Calculated properties

At the r²SCAN+rVV10 level, Tl3Ce2CrSe6 (C2/m) shows a 3d orbital population per Cr atom (occupied states) of 4.6, a band center ε_3d − E<sub>F</sub> of occupied Cr states of -2.78 eV, a 4p orbital population per Se atom (occupied states) of 4.6 and a band center ε_4p − E<sub>F</sub> of occupied Se states of -2.89 eV.

According to r2SCAN, VW<sub>3</sub>Cr<sub>2</sub>B<sub>4</sub> (vanadium tungsten chromium boride) (Amm2) has a 3d orbital population per V atom (occupied states) of 3.9, a band center ε_3d − E<sub>F</sub> of occupied V states of -2.85 eV, a 5d orbital population per W atom (occupied states) of 4.9, a band center ε_5d − E<sub>F</sub> of occupied W states of -4.22 eV, a 3d orbital population per Cr atom (occupied states) of 5.1 and a band center ε_3d − E<sub>F</sub> of occupied Cr states of -2.66 eV.

According to r2SCAN, Ca<sub>2</sub>MgZn<sub>7</sub> intermetallic (P-4m2) has a 3d orbital population per Zn atom (occupied states) of 10 and a band center ε_3d − E<sub>F</sub> of occupied Zn states of -7.45 eV.

According to r²SCAN+rVV10, C<sub>13</sub>H<sub>13</sub>FN<sub>2</sub>OS (P-1) has a 2p orbital population per N atom (occupied states) of 3.5, a barycentre of the filled part of the N 2p band referenced to the valence band edge E<sub>v</sub> of -5.91 eV, a 3p orbital population per S atom (occupied states) of 4.4, a barycentre of the filled part of the S 3p band referenced to the valence band edge E<sub>v</sub> of -1.26 eV, a 2p orbital population per F atom (occupied states) of 5.2 and a barycentre of the filled part of the F 2p band referenced to the valence band edge E<sub>v</sub> of -6.14 eV.

At the r2SCAN level, InZn<sub>2</sub>TeO<sub>6</sub> (C2/c) shows a 3d orbital population per Zn atom (occupied states) of 9.9, a barycentre of the filled part of the Zn 3d band referenced to the valence band edge E<sub>v</sub> of -6.39 eV, a 5s orbital population per In atom (occupied states) of 0.6, a barycentre of the filled part of the In 5s band referenced to the valence band edge E<sub>v</sub> of -7.01 eV, a 5p orbital population per In atom (occupied states) of 0.7 and a barycentre of the filled part of the In 5p band referenced to the valence band edge E<sub>v</sub> of -5.47 eV.

At the r2SCAN level, YRh2Ga5 (Immm) shows a 4d orbital population per Y atom (occupied states) of 1.9, a band center ε_4d − E<sub>F</sub> of occupied Y states of -2.53 eV, a 4d orbital population per Rh atom (occupied states) of 8.4, a band center ε_4d − E<sub>F</sub> of occupied Rh states of -2.91 eV, a 4s orbital population per Ga atom (occupied states) of 1.0 and a band center ε_4s − E<sub>F</sub> of occupied Ga states of -6.88 eV.

According to r2SCAN, ThZrN2Te (P21/m) has a 2p orbital population per N atom (occupied states) of 3.9, a barycentre of the filled part of the N 2p band referenced to the valence band edge E<sub>v</sub> of -3.09 eV, a 5s orbital population per Te atom (occupied states) of 1.7, a barycentre of the filled part of the Te 5s band referenced to the valence band edge E<sub>v</sub> of -10.60 eV, a 5p orbital population per Te atom (occupied states) of 4.6 and a barycentre of the filled part of the Te 5p band referenced to the valence band edge E<sub>v</sub> of -2.12 eV.

At the r²SCAN+rVV10 level, C<sub>10</sub>H<sub>18</sub>Cu<sub>3</sub>N<sub>4</sub>O<sub>16</sub>P<sub>4</sub> (P-1) shows a 2p orbital population per C atom (occupied states) of 2.8, a barycentre of the filled part of the C 2p band referenced to the valence band edge E<sub>v</sub> of -5.34 eV, a 3p orbital population per P atom (occupied states) of 1.3, a barycentre of the filled part of the P 3p band referenced to the valence band edge E<sub>v</sub> of -5.60 eV, a 2p orbital population per O atom (occupied states) of 5.0 and a barycentre of the filled part of the O 2p band referenced to the valence band edge E<sub>v</sub> of -3.50 eV.

At the r²SCAN+rVV10 level, C8H9NO2S (P-1) shows a 2p orbital population per C atom (occupied states) of 2.7, a barycentre of the filled part of the C 2p band referenced to the valence band edge E<sub>v</sub> of -5.32 eV, a 1s orbital population per H atom (occupied states) of 0.6, a barycentre of the filled part of the H 1s band referenced to the valence band edge E<sub>v</sub> of -6.69 eV, a 2p orbital population per O atom (occupied states) of 4.7 and a barycentre of the filled part of the O 2p band referenced to the valence band edge E<sub>v</sub> of -3.58 eV.

At the r2SCAN level, GaLuTeO<sub>6</sub> (P312) shows a 5d orbital population per Lu atom (occupied states) of 1.1, a barycentre of the filled part of the Lu 5d band referenced to the valence band edge E<sub>v</sub> of -2.76 eV, a 4f orbital population per Lu atom (occupied states) of 14, a barycentre of the filled part of the Lu 4f band referenced to the valence band edge E<sub>v</sub> of -1.67 eV, a 4s orbital population per Ga atom (occupied states) of 0.5 and a barycentre of the filled part of the Ga 4s band referenced to the valence band edge E<sub>v</sub> of -5.38 eV.

According to r2SCAN, SnY<sub>4</sub>AsS<sub>2</sub> (Imma) has a 4d orbital population per Y atom (occupied states) of 2.0, a 5s orbital population per Sn atom (occupied states) of 1.3, a band center ε_5s − E<sub>F</sub> of occupied Sn states of -7.51 eV, a 5p orbital population per Sn atom (occupied states) of 3.2, a band center ε_5p − E<sub>F</sub> of occupied Sn states of -1.79 eV and a 4s orbital population per As atom (occupied states) of 1.5.

At the r2SCAN level, Gd<sub>3</sub>Ag<sub>2</sub>Al<sub>7</sub> intermetallic (R-3m) shows a 5d orbital population per Gd atom (occupied states) of 2.3, a band center ε_5d − E<sub>F</sub> of occupied Gd states of -2.00 eV, a 4f orbital population per Gd atom (occupied states) of 7.0, a band center ε_4f − E<sub>F</sub> of occupied Gd states of -5.26 eV, a 4d orbital population per Ag atom (occupied states) of 9.7 and a band center ε_4d − E<sub>F</sub> of occupied Ag states of -5.91 eV.

According to r2SCAN, GdAmV<sub>2</sub>O<sub>8</sub> (gadolinium americium vanadium oxide) (I-4m2) has a 5d orbital population per Gd atom (occupied states) of 1.1, a barycentre of the filled part of the Gd 5d band referenced to the valence band edge E<sub>v</sub> of -4.63 eV, a 4f orbital population per Gd atom (occupied states) of 7.1, a barycentre of the filled part of the Gd 4f band referenced to the valence band edge E<sub>v</sub> of -4.11 eV, a 6d orbital population per Am atom (occupied states) of 1.1 and a barycentre of the filled part of the Am 6d band referenced to the valence band edge E<sub>v</sub> of -4.70 eV.

According to r2SCAN, Zr5In6 (Immm) has a 4d orbital population per Zr atom (occupied states) of 3.2, a band center ε_4d − E<sub>F</sub> of occupied Zr states of -1.63 eV, a 5s orbital population per In atom (occupied states) of 1.1, a band center ε_5s − E<sub>F</sub> of occupied In states of -6.10 eV, a 5p orbital population per In atom (occupied states) of 2.2 and a band center ε_5p − E<sub>F</sub> of occupied In states of -2.80 eV.

At the r²SCAN+rVV10 level, Pt<sub>3</sub>Bi<sub>4</sub>Te<sub>2</sub> (platinum bismuth telluride) (P31m) shows a 5d orbital population per Pt atom (occupied states) of 9.0, a band center ε_5d − E<sub>F</sub> of occupied Pt states of -3.54 eV, a 6s orbital population per Bi atom (occupied states) of 1.9, a band center ε_6s − E<sub>F</sub> of occupied Bi states of -10.87 eV, a 6p orbital population per Bi atom (occupied states) of 3.0 and a band center ε_6p − E<sub>F</sub> of occupied Bi states of -2.97 eV.

According to r2SCAN, Sc<sub>4</sub>RhAgAu<sub>2</sub> intermetallic (R-3m) has a 5d orbital population per Au atom (occupied states) of 9.6 and a band center ε_5d − E<sub>F</sub> of occupied Au states of -5.37 eV.

According to r2SCAN, LaAgSi<sub>2</sub> (lanthanum silver silicide) (Cmcm) has a 5d orbital population per La atom (occupied states) of 2.3, a band center ε_5d − E<sub>F</sub> of occupied La states of -2.65 eV, a 4f orbital population per La atom (occupied states) of 0.2, a band center ε_4f − E<sub>F</sub> of occupied La states of -1.87 eV, a 4d orbital population per Ag atom (occupied states) of 9.7 and a band center ε_4d − E<sub>F</sub> of occupied Ag states of -5.62 eV.

According to r2SCAN, V<sub>4</sub>W<sub>5</sub>Mo intermetallic (P4/mmm) has a 3d orbital population per V atom (occupied states) of 3.9, a band center ε_3d − E<sub>F</sub> of occupied V states of -1.65 eV, a 5d orbital population per W atom (occupied states) of 5.0, a band center ε_5d − E<sub>F</sub> of occupied W states of -2.32 eV, a 4d orbital population per Mo atom (occupied states) of 5.3 and a band center ε_4d − E<sub>F</sub> of occupied Mo states of -2.81 eV.

At the r2SCAN level, Sr4Al5 (P63/mmc) shows a 3p orbital population per Al atom (occupied states) of 2.7 and a band center ε_3p − E<sub>F</sub> of occupied Al states of -2.30 eV.

According to r2SCAN, Zr6Zn23 (Fm-3m) has a 4d orbital population per Zr atom (occupied states) of 3.6, a band center ε_4d − E<sub>F</sub> of occupied Zr states of -1.76 eV, a 3d orbital population per Zn atom (occupied states) of 10 and a band center ε_3d − E<sub>F</sub> of occupied Zn states of -7.85 eV.

At the r2SCAN level, Sc8Fe2Rh (C2/m) shows a 3d orbital population per Sc atom (occupied states) of 1.9, a band center ε_3d − E<sub>F</sub> of occupied Sc states of -1.48 eV, a 3d orbital population per Fe atom (occupied states) of 6.9, a band center ε_3d − E<sub>F</sub> of occupied Fe states of -1.97 eV, a 4d orbital population per Rh atom (occupied states) of 8.5 and a band center ε_4d − E<sub>F</sub> of occupied Rh states of -2.79 eV.

According to r²SCAN+rVV10, LiTl<sub>2</sub>NbS<sub>4</sub> (lithium thallium niobium sulfide) (Fddd) has a 6s orbital population per Tl atom (occupied states) of 1.9, a barycentre of the filled part of the Tl 6s band referenced to the valence band edge E<sub>v</sub> of -3.77 eV, a 6p orbital population per Tl atom (occupied states) of 0.8, a 4d orbital population per Nb atom (occupied states) of 3.9, a 3p orbital population per S atom (occupied states) of 4.6 and a barycentre of the filled part of the S 3p band referenced to the valence band edge E<sub>v</sub> of -1.62 eV.

According to r2SCAN, Sr<sub>2</sub>Co<sub>2</sub>GaC (strontium cobalt gallium carbide) (Immm) has a 2p orbital population per C atom (occupied states) of 3.7 and a band center ε_2p − E<sub>F</sub> of occupied C states of -2.96 eV.

At the r²SCAN+rVV10 level, Ba<sub>2</sub>PaScAs<sub>4</sub> (barium protactinium scandium arsenide) (P2/m) shows a 4s orbital population per As atom (occupied states) of 1.6, a barycentre of the filled part of the As 4s band referenced to the valence band edge E<sub>v</sub> of -9.67 eV, a 4p orbital population per As atom (occupied states) of 4.2 and a barycentre of the filled part of the As 4p band referenced to the valence band edge E<sub>v</sub> of -1.73 eV.